Computed values

BaAgScSe3 [P21/m], La on Ba's site, in the growth that favours it most / r²SCAN+rVV10 with HSE06 band edges / formation energy with Fermi level at valence band top (charge +1): 0.24 eV / formation energy with Fermi level at valence band top (charge 0): 1.62 eV
NpGeI6 [C2/m] / r²SCAN+rVV10 / exfoliation energy: 13.6 meV/Å² / exfoliation energy: 87 meV/atom / layer ionisation energy: 6.30 eV